Calculated properties

[DFT (r2SCAN)] Te1 Zn1 [F-43m], undissociated screw dislocation, Burgers vector 1/2⟨110⟩, line along ⟨110⟩, lowest core structure found, dipole array with cores 21 Å apart (remark: not checked against measurements): shortest Zn-Te bond length at the dislocation core = 2.50 Å, largest Zn–Te bond distance in the core region = 2.80 Å